{"formula": "gas-phase reaction SiH3Cl + H2O → SiH3(OH) + HCl", "xc": "ωB97M(2)//PBE0-D3(BJ)", "reaction enthalpy at 298 K [kJ/mol]": 4.3}
{"formula": "Ca2Hg", "sg": "Pnma", "case": "r2SCAN structure, axes b < a < c", "xc": "r2SCAN with spin–orbit coupling + Boltzmann transport with a constant mean free path", "remark": "not checked against measurements", "transverse orbital magnetoresistance Δρ/ρ (averaged over three axes, with field times mean free path at 100 T nm) [%]": 2.9, "transverse orbital magnetoresistance Δρ/ρ (averaged over three axes, with field times mean free path at 1000 T nm) [%]": 71, "longitudinal orbital magnetoresistance Δρ/ρ (averaged over three axes, with field times mean free path at 100 T nm) [%]": 0.97, "longitudinal orbital magnetoresistance Δρ/ρ (averaged over three axes, with field times mean free path at 1000 T nm) [%]": 15}